Formula, Symmetry, System, Method, Remark, Result
BaSe2, "C2/c, No. 15", -, PET-OMAD-S+D3(BJ) (machine-learned potential), -, ΔHf -1.40 eV atom⁻¹
Sr4Au2N, I4/mmm, "neutral Sr vacancy (10-fold site), 35-atom cell", HSE06, -, density of electronic states g(E) within roughly 0.4 eV on either side of the Fermi level 0.406 states/eV per atom
MoO6V2(101) surface, "P42/mnm, No. 136", slab thickness = 8.1 Å, r2SCAN, -, ionization energy 5.58 eV
Al4AsGaP4, "Cm, No. 8", "neutral P vacancy (site 1 of 4), 30-atom supercell", PBEsol, "doubtful: the moment doesn't fit the electron count, so bands are partly filled on this k-mesh", calculated widest band gap in the vicinity of the Fermi level 0.920 eV; calculated HOMO-LUMO gap 0.000 eV
Ag5Au2Cu, "I4/mmm, No. 139", -, HSE06, -, calculated band gap 0.00 eV
NSnTi3, "Cmcm, No. 63", "substitutional Fe on the Ti site (15-fold site), 1/18 substitution", PBEsol, -, a-axis length 3.082 angstrom; unit cell dimension b 11.42 angstrom; unit cell dimension c 8.235 angstrom; average distance from the dopant site to its 2 nearest neighbors 2.018 angstrom; relative change in mean atomic volume -0.795 %
Ba2CuO3, Immm, "Bi substituting for Cu, 1 in 5", BEEF-vdW, doubtful: it includes the strain energy of another functional's geometry, energy of substitution 0.14 eV
PbS2(110) surface, "Pa-3, No. 205", slab thickness = 9.7 Å, mBEEF, doubtful: it includes the strain energy of another functional's geometry, E_surf 0.25 J/m²